Simulation summary

SevenNet-0+D3(BJ) (machine-learned potential) gives Mg3Zn4S5Se2 (R3m) a compression modulus of 64 GPa. GGA-PBEsol gives HfS2 (No. 14) a lowest q = 0 optical phonon frequency ν_opt (minus sign if imaginary) of 73.29 cm^-1.